| compound | symmetry | functional | bulk modulus B$_{0}$ [GPa] |
|---|---|---|---|
| tetragonal AlAsIn$_{2}$P$_{2}$ | I$\bar{4}$m2 | DFT (PBEsol) | 69 |
| cubic intermetallic Sr$_{8}$RuPt$_{3}$ | Pm$\bar{3}$m | MACE-MPA-0 (machine-learned potential) | 31 |
| orthorhombic Sc$_{2}$AlN$_{3}$ (scandium aluminum nitride) | Pmmm | DFT-LDA | 237 |
| hexagonal FScSe | P6$_{3}$/mmc | DFT-LDA | 119 |
| hexagonal TaPdGe (tantalum palladium germanide) | P$\bar{6}$m2 | DFT (PBEsol) | 206 |
| trigonal Cd$_{5}$HgS$_{5}$Se | P3m1 | DFT (PBEsol) | 59 |
| hexagonal MgScAu$_{2}$Si$_{2}$ (magnesium scandium gold silicide) | P$\bar{6}$m2 | DFT (PBEsol) | 114 |
| tetragonal Rb$_{2}$CaMgAs$_{2}$ (rubidium calcium magnesium arsenide) | P$\bar{4}$m2 | SOGGA | 25 |